First-principles data

Formula	Symmetry	System	Functional	Remark	Result
YNi₂Cu₄	-	(101)-cut slab, thickness: approx. 8 Å, indexing: ordered cell, substitution: Pd for outermost Cu	rev-vdW-DF2	doubtful	density of electronic states g(E) within roughly 0.2 eV on either side of the Fermi level 0.854 states/eV per atom
orthorhombic Co₃PdNi₄	No. 25	Ga at the Co position (next to 6 Co, 2 Ni and 4 Pd), 1/12 substitution	r2SCAN meta-GGA	-	substitutional energy -0.8 eV